DFT results

Crystal, System, Functional, Remark, "Infrared intensity (per cell, field normal to the surface) [km/mol]"
α-cristobalite SiO2(101) surface with 4.9 single silanol groups per nm², "band of the Si-O stretch of OH bonded to Si (mixed with the bend of OH bonded to Si; motion of the slab's own bonds; the higher in wavenumber of 2 such; 5 modes per cell) at the reacting site after the step O-MoOCl3* + H → O-MoOCl2* + HCl (earlier: MoOCl4 binds at O-H and loses Cl as HCl), in-plane cell area of 1.6 nm²", r2SCAN+rVV10, not checked against measurements; the product may have lower forms, 17